Formula  Space group  Case  Method  Remark  Result
CoPdBr4  -  sheet, on the lattice of CoNiBr4  optB86b-vdW  -  density of states within about 0.2 eV of the Fermi level 1.352 states/eV per atom; spin polarisation near the Fermi level -39.94 %; largest spin moment on one atom 2.265 μB
Zr2FeB2  #127  -  DFT-PBE  -  density of states within about 0.2 eV of the Fermi level 0.363 states/eV per atom; spin polarisation near the Fermi level 1.25 %; largest spin moment on one atom 0.489 μB
rock salt LaAs  -  (001)-plane biaxial strain: -1.2%  DFT-r2SCAN  doubtful  density of states within about 0.2 eV of the Fermi level 0.041 states/eV per atom
BaHfZn2  #123  uniaxially strained by -1% along [110]  DFT-PBEsol  -  density of states within about 0.2 eV of the Fermi level 0.623 states/eV per atom; mean Fermi velocity 4.105 10⁵ m/s; energy relative to the unstrained cell 0.545 meV/atom; uniaxial stress, positive in tension -0.870 GPa